Calculations on the reaction Ru(tmm)(CO)3 → Ru(tmm)(CO)2* + CO* (Ru(tmm)(CO)3 = tricarbonyl(trimethylenemethane)ruthenium) at a full inhibitor layer of acetic acid (bound by AcOH → C2H3O* + O* + ½ H2; 3.9 per nm²) on Mo (110), bare (1.54 nm² supercell, gas pressure 10 Pa) with transition-state theory on optB88-vdW//r²SCAN+rVV10 (remark: not checked against measurements; from a constrained structure, not a true saddle; the product can fall back, so it assumes a further step that takes 1 s; with estimated vibrations) yield a log10 of the net rate per site in s⁻¹ at 150 °C, for this reaction in the absence of competing ones of -7.6, a log10 of the net rate per site in s⁻¹ at 250 °C, for this reaction in the absence of competing ones of -8.1 and a log10 of the net rate per site in s⁻¹ at 350 °C, for this reaction in the absence of competing ones of -9.2.